DFT results

trigonal RbAgPa₂Se₆ (space group No. 162) / r2SCAN+rVV10 / ρ 5.55 g/cm^3 / signed distance to the hull of all other phases (positive above) 24 meV/atom / cohesive energy of the solid 4.71 eV per atom
cubic Th₃Ni₃P₄ (space group No. 220) / r2SCAN / net magnetic moment μ 0.00 μ_B/atom
L12 Co₃Pt / PBE / enthalpy of formation -0.05 eV per atom
AcOBr (space group P4/nmm) / HSE06 / net magnetic moment μ 0.00 μ_B/atom
Ba3CuNbN4 (space group P4/nmm), no spin / r2SCAN / enthalpy of formation -0.84 eV per atom
Tl4(SeO3)(SeO4) (space group Cm) / r2SCAN+rVV10 / average volume per atom 18.7 A^3/atom
RbPO3 (space group R3m) / HSE06 / computed band gap 6.53 eV
rhombohedral Lu₂Ni₁₁Si₆ (space group No. 166), without spin polarization / r2SCAN / enthalpy of formation -0.59 eV per atom
hexagonal KGaGe (space group No. 194) / r2SCAN+rVV10 / net magnetic moment μ 0.00 μ_B/atom
MnCoPt (space group P4/nmm) / r2SCAN / enthalpy of formation -0.28 eV per atom
tetragonal KF₂ (space group No. 140) / PBE0 / net magnetic moment μ 0.33 μ_B/atom
AuCl (space group Cmcm) / rev-vdW-DF2 / net magnetic moment μ 0.00 μ_B/atom
Mg2TaO3(BO3) (space group Cmcm) / r2SCAN / r2SCAN electronic dielectric constant 3.53
Hf2Ni3Be (space group P63/mmc) / r2SCAN / enthalpy of formation -0.43 eV per atom
cubic Hf₆Ir₁₆Si₇ (space group No. 225) / the learned potential PET-MAD, at its own relaxed structure and not DFT's / MLIP-relaxed volume 15.05 A^3/atom / MLFF-predicted E_form after MLFF relaxation -0.933 eV per atom / machine-learned force field energy above the hull of competing phases at MLFF-optimised geometries 37 meV/atom
hexagonal Nb₅Ga₄ (space group No. 193) / PBE / enthalpy of formation -0.35 eV per atom